isolated neutral Tl–Pb diatomic system, lowest state identified, atoms colliding head-on, vs. initial relative kinetic energy by scalar-relativistic PBE0 (remark: not checked against measurements; lacks spin-orbit coupling, which matters here) => distance of closest approach (at 1 eV) 2.225 Å, distance of closest approach (at 3 eV) 2.093 Å, distance of closest approach (at 10 eV) 1.864 Å, distance of closest approach (at 30 eV) 1.618 Å, distance of closest approach (at 100 eV) 1.337 Å
clean surface of InGaZnO<sub>4</sub> in the amorphous phase, F atom (bonded to Xe, and to Ga of the surface) of intact adsorbed XeF2, adsorbate coverage of 0.86 per nm² by r2SCAN ΔSCF on r2SCAN+rVV10 geometries (remark: its lab check passed, but had no case like this; one small patch, and a learned potential made the glass; at best metastable, as a reacted form is lower; less sure, as electrons probably drifted into a level that the hole pulls down) => core-level F 1s binding energy (from the vacuum level of the adsorbate-free surface, calibrated to one measured line) 691.18 eV
CH<sub>2</sub>NCH* → CH<sub>2</sub>* + HCN* step on the Ni/Si-terminated NiSi(010) slab (bulk axes ordered b < a < c) by r2SCAN+rVV10//rev-vdW-DF2 (remark: not checked against measurements) => reaction energy (each species adsorbed separately) -0.37 eV
elementary reaction *Al(acac)I2 → *Al(acac)I + *I over Al/Co-terminated CoAl(110), acac: acetylacetonate by r2SCAN+rVV10//rev-vdW-DF2 (remark: the same calculation in rev-vdW-DF2 missed its lab check; an adsorbate has partly split; the barrier may be far too high, as the path may not begin at the reactant's lowest pose; the slab's lower magnetic state isn't used) => activation barrier from the adsorbed reactant 1.05 eV